Simulation summary

BEEF-vdW gives orthorhombic yttrium rhodium phosphide YRhP (Pnma, #62) a net magnetization of 0.00 μ_B/atom.
r2SCAN gives cubic potassium zirconium selenide K$_4$ZrSe$_4$ (P$\bar{4}$3m, #215) a net magnetization of 0.00 μ_B/atom.